Computed values

Task: estimate the AM05 result for IrNiSn4 (P4/mmm).
Answer: near-Fermi-level density of states (DOS, window half-width ≈ 0.2 eV) 0.324 states/eV per atom

Q: What does PBEsol give for ScNi4Au (F-43m) (+3.6% axial strain along [111] at fixed cross-section)?
A: The near-Fermi-level density of states (DOS, window half-width ≈ 0.2 eV) is 1.115 states/eV per atom, the strain energy is 14.79 meV/atom and the uniaxial tensile stress (negative in compression) is 9.875 GPa.

Q: What does LDA give for Sr2Pt2Cd (Immm)?
A: The near-Fermi-level density of states (DOS, window half-width ≈ 0.2 eV) is 0.436 states/eV per atom.

Task: estimate the HSEsol result for Ba2As (Fm-3m).
Answer: near-Fermi-level density of states (DOS, window half-width ≈ 0.2 eV) 0.469 states/eV per atom and average vF 5.248 10⁵ m/s

Task: estimate the LDA result for TiCuAu (I4mm).
Answer: near-Fermi-level density of states (DOS, window half-width ≈ 0.2 eV) 0.731 states/eV per atom, average vF 1.428 10⁵ m/s and largest local magnetic moment (spin contribution) 0.000 μ_B

Task: estimate the r2SCAN-L result for dipalladium silicide (Pd2Si) (Immm).
Answer: near-Fermi-level density of states (DOS, window half-width ≈ 0.2 eV) 0.330 states/eV per atom and average vF 8.369 10⁵ m/s

Q: What does OFR2 give for Ni2AuAg3 (P4/mmm)?
A: The near-Fermi-level density of states (DOS, window half-width ≈ 0.2 eV) is 0.925 states/eV per atom, the spin polarisation near the Fermi level is -44.11 % and the largest local magnetic moment (spin contribution) is 0.236 μ_B.

Q: What does r2SCAN give for YAu3Ge (P4mm)?
A: The near-Fermi-level density of states (DOS, window half-width ≈ 0.2 eV) is 0.416 states/eV per atom, the isotropically averaged Drude plasma energy is 5.136 eV, the in-plane Drude plasma frequency is 5.052 eV, the ħω_p,c is 5.301 eV, the ρ × λ (directional average) is 13.65 10⁻¹⁶ Ω m² and the ρ0λ within the basal plane is 14.03 10⁻¹⁶ Ω m².